La3Sb2S [P-3m1], neutral missing S atom, 24-atom simulation cell, with respect to the elemental phases by r2SCAN -> formation energy 5.31 eV
Zr4RuRh [P4/mmm], (101) face, 15.6 Å slab by HSE06 -> near-Fermi-level density of states (DOS, window half-width ≈ 0.2 eV) 0.659 states/eV per atom
Ti2NbSb [P4/mmm] by r2SCAN -> volume 18.1 Å³ per atom
MgMo2Si2 [P4/mbm], (100) surface, 6.6 Å film by HSEsol -> near-Fermi-level density of states (DOS, window half-width ≈ 0.2 eV) 0.614 states/eV per atom
RuPtNi2 [P4/mmm] by PBEsol -> stiffness matrix element C33 353.1 GPa, stiffness matrix element C44 160.6 GPa, VRH Poisson's ratio 0.302, polycrystalline longitudinal sound velocity 5.630 km/s, S-wave velocity of the polycrystalline material 2.996 km/s, Debye characteristic temperature from elastic data 431.3 K
ZnTiN2 [Pna21] by PET-OMAD-S (machine-learned potential) -> ΔHf -0.99 eV atom⁻¹
Sn4Ge4Se5Te3 [Pm], sheet, 1 layer by MS1 (remark: doubtful: it includes the strain energy of another functional's geometry) -> ΔHf -0.16 eV atom⁻¹
Hf5C4N [Immm] by optPBE-vdW (remark: doubtful: it includes the strain energy of another functional's geometry) -> ΔHf -1.29 eV atom⁻¹
W2TiMoSe8 [Pmm2], substitutional Bi on the Se site (next to 1 Mo and 2 W), 1 in every 16 substituted by rVV10 -> near-Fermi-level density of states (DOS, window half-width ≈ 0.4 eV) 0.515 states/eV per atom
Sc5ZrAu4 [P4/mmm], substitutional Ag on the Au site (site 2 of 2), 1 in every 16 substituted by r2SCAN -> substitution energy 1.09 eV
YSiO [R-3m], (11-20) face, 9.4 Å slab by HSE06 -> work function φ 3.50 eV
Sr2CoZnO2Se2 [Cm], F substituting for O (next to 1 Zn), 1 in 8 by LDA+U (remark: doubtful) -> total spin magnetic moment of the cell 0.185 Bohr magnetons, largest local magnetic moment (spin contribution) 2.378 Bohr magnetons
InCrS3, neutral Cr-on-In antisite in a sheet, 20-atom simulation cell, with respect to the elemental phases by PBEsol (remark: doubtful: this method may have relaxed the cell to another structure than the given one) -> formation energy -0.09 eV
LaInZnTe2Se [Pm] by HSE06 -> calculated VBM–CBM gap 1.14 eV
LiLuTe2 [R-3m] by LDA -> harmonic average of the effective mass of holes over crystal directions 0.335 m₀
rock-salt ZrN [Fm-3m], (001) face, 9.1 Å slab by optB86b-vdW -> near-Fermi-level density of states (DOS, window half-width ≈ 0.2 eV) 0.473 states/eV per atom
Ga5AlN5As [P3], neutral missing N atom (site 3 of 3), cell size N_atoms = 36 by rMS-RPBEl (remark: doubtful: the cell isn't fully relaxed) -> calculated largest Eg near the Fermi energy 1.270 eV, calculated gap between the highest occupied and lowest unoccupied levels 0.000 eV
Fe5Pd [P2/m] by PBEsol -> near-Fermi-level density of states (DOS, window half-width ≈ 0.4 eV) 0.911 states/eV per atom, spin polarization near the Fermi level -33.35 %, isotropic shear modulus μ (Hill approximation) 77.12 GPa, polycrystalline Young's modulus (Hill) 205.0 GPa, largest local magnetic moment (spin contribution) 2.854 Bohr magnetons, VRH Poisson's ratio 0.329
Pd8AgZn2, (010)-oriented film, thickness ≈ 10 Å, indices referred to the ordered cell, Au substituted for the outermost Pd by vdW-DF-cx (remark: doubtful) -> near-Fermi-level density of states (DOS, window half-width ≈ 0.2 eV) 0.672 states/eV per atom
NaAl11N12 [P1], close pair by HSE06 (remark: doubtful: the run may have ended in a false, metastable or unconverged electronic or spin state) -> total spin magnetic moment of the cell 2 Bohr magnetons
TaW6 [I4/mmm], (100) face, 4.8 Å slab by r2SCAN -> mean nearest-neighbour (NN) spacing 2.569 angstrom, z_max − z_min of the slab's atomic positions 3.946 angstrom, minimum distance between any two atoms 2.318 angstrom
NbNi2Te2Se [P-1], neutral Ni-on-Se antisite, cell size N_atoms = 36 by r2SCAN -> near-Fermi-level density of states (DOS, window half-width ≈ 0.4 eV) 0.625 states/eV per atom
Ni5Si2 [Cccm], neutral missing Ni atom (12-fold site), 28-atom host supercell, Si-rich regime by SCAN+rVV10 (remark: doubtful: it includes the strain energy of another functional's geometry) -> formation energy 0.76 eV
HfO2 [P42/nmc], W substituting for Hf, 12.5% W by SOGGA (remark: doubtful) -> calculated largest Eg near the Fermi energy 2.720 eV [observed: undoped HfO2 (phase not stated): band gap 5.5 eV (bulk)]